Simulation summary

Si(NH2)3-NHSiH3 + HF reaction in water (Si–N bond breaking, silicon nitride cluster model), with 3 extra explicit water molecules and 1 M etchant, via an associative route by LC-ωPBE-D3(BJ)/SMD//B3LYP-D4 (remark: this method missed its lab check) → relative free energy of the product complex (PC) at 25 °C, with the sum of the isolated reactants set to zero -76.1 kJ mol⁻¹
Ge–H cleavage reaction of Ge(OH)3-H with OH⁻ in water, with 3 extra explicit water molecules and 1 M etchant, via an associative route by DLPNO-CCSD(T)/CBS//B3LYP-D4 plus ωB97M-V/SMD solvation (remark: this method missed its lab check) → relative free energy of the product complex (PC) at 25 °C, with the sum of the isolated reactants set to zero -17.7 kJ mol⁻¹